DFT results

| Formula | System | Theory | Remark | Adsorption energy (negative if bound) [eV] |
|---|---|---|---|---|
| Si(100)-(2×1) with one NH$_2$ and one H on each dimer (NH$_2$ all on the same side of the row) and adsorbed CH$_4$ | coverage 0.85 per nm², intact | r²SCAN+rVV10 | not checked against measurements | -0.13 |
| propane adsorbed on α-cristobalite SiO2(101) with 4.9 single silanols per nm² | coverage 0.61 per nm², intact | RPBE-D3//r²SCAN+rVV10 | the same calculation in r2SCAN+rVV10 missed its lab check | -0.30 |
| NH$_2$/hydroxylated m-HfO$_2$(001), bridging OH density 7.6 nm⁻² | coverage 0.95 per nm², intact | r²SCAN+rVV10 | not checked against measurements | -1.04 |
| HF adsorbed on Ru(0001), with a full layer of H in fcc hollows | coverage 0.99 per nm², intact | r²SCAN+rVV10 | not checked against measurements | -0.17 |
| AlMe2(OiPr) adsorbed on fluorinated α-Al2O3(0001), with 15.3 bridging F per nm² | coverage 0.73 per nm², intact | ωB97M-V//r²SCAN+rVV10 | not checked against measurements; counts from the monomer, though the vapour can be largely dimers | -0.57 |